| Compound | Symmetry | Case | Theory | Remark | Result |
|---|---|---|---|---|---|
| Rh2CoPtAl4 | R-3m | +1% biaxial strain in the (0001) plane | MACE-MPA-0 (machine-learned potential) | - | volume 13.5 Å³ per atom |
| CrAg7 | I4/mmm | - | DFT-r2SCAN | not the ground state; doubtful: it includes the strain energy of another functional's geometry | energy of formation 0.10 eV per atom |
| monoclinic tin platinum selenide SnPt₂Se₆ | C2/m, #12 | -0.5% strain applied along the [010] axis | rev-vdW-DF2 | - | mean electron mass 0.37 electron masses |
| tetragonal barium scandium bismuth oxide Ba₇ScBi₂O₂ | I4/mmm, #139 | - | MACE-MPA-0 (machine-learned potential) | - | bulk modulus 19 GPa |
| trigonal W₃Se₂Te₄ | P3m1, #156 | +1.6% strain applied along the [11̄00] axis | r²SCAN+rVV10 | - | hole mass (harmonic mean over directions) 0.612 m_e; energy relative to the unstrained cell 2.758 meV/atom; uniaxial stress, positive in tension 2.250 GPa |
| orthorhombic MnRhGa intermetallic | Pnma, #62 | - | DFT-HSE06 | not the ground state; doubtful: it includes the strain energy of another functional's geometry | energy of formation -0.58 eV per atom |
| tetragonal CsHI₂ | I4/mcm, #140 | under uniaxial strain of -1.5% in the [100] direction, other dimensions fixed | DFT (LDA) | - | mean electron mass 0.70 electron masses |
| orthorhombic magnesium chromium manganese boride MgCrMn₂B₄ | Pmmm, #47 | - | DFT-PBEsol | - | energy of formation -0.41 eV per atom |
| trigonal ZrMoSe₂Te₂ | P3̄m1, #164 | - | rev-vdW-DF2 | - | volume 24.2 Å³ per atom |
| Tl2MnSiTe4 | I-42m | - | HISS | - | calculated band gap 1.20 eV |
| monoclinic C₂₀H₁₈ | C2, #5 | (001) in-plane biaxial strain of +1.2% | HSE06+D3 | - | calculated band gap 3.95 eV |
| monoclinic lead tin mercury sulfide Pb₃Sn₂HgS₆ | C2/m, #12 | - | PET-MAD-S 1.6 (machine-learned potential) | - | volume 26.2 Å³ per atom |